In the lab, Zn2TiO4 (spinel, Fd-3m) shows a density of 5.32 g/cm³ (X-ray density).
Task: estimate the DFT (r2SCAN) result for Zn2TiO4 (P4122).
Answer: calculated density 5.34 g/cm3, formation energy ΔE_cp relative to the most competing phases 13 meV/atom and energy of cohesion 5.07 eV atom⁻¹